Calculated properties

Ba4(CN2)N2 (Pnma) | DFT (r2SCAN) | energy offset between the first and second valence bands 0.00 eV
C8H19ClGaN (P-1) | r2SCAN+rVV10 | energy offset between the first and second valence bands 0.61 eV
NaCdP (Pnma) | DFT (r2SCAN) | energy offset between the first and second valence bands 0.00 eV
Ge(SH)2S (Imm2) | r2SCAN+rVV10 | energy offset between the first and second valence bands 0.39 eV
ordered K0.5Na1.5AgSb (Pm) | r2SCAN+rVV10 | energy offset between the first and second valence bands 0.13 eV
C3H6N14O2 (P-1) | r2SCAN+rVV10 | energy offset between the first and second valence bands 0.01 eV
AgBi3O2(PO4)2 (P1) | DFT (r2SCAN) | energy offset between the first and second valence bands 0.60 eV
Be(OH)2 (beryllium hydroxide) (P2_12_12_1) | DFT (r2SCAN) | energy offset between the first and second valence bands 0.01 eV